DFT results

AlB2-type magnesium diboride, Sc_Mg, on 1 of 24 sublattice sites by rev-vdW-DF2 (remark: doubtful: it includes the strain energy of another functional's geometry) -> substitution energy -2.43 eV
RuPd7 (space group Fm-3m), Ni_Ru, on 1 of 4 sublattice sites by DFT (r2SCAN) (remark: doubtful) -> substitution energy -0.63 eV
FrKAg2Te2 (space group P-3m1), Cl substituting for Te, 1 in 8 by DFT (r2SCAN) -> substitution energy 0.50 eV
Nb3S4 (space group P-3m1), Sb_Nb (site 1 of 2), on 1 of 12 sublattice sites by PET-OMat-S (machine-learned potential) (remark: doubtful: it includes the strain energy of another functional's geometry) -> substitution energy 3.75 eV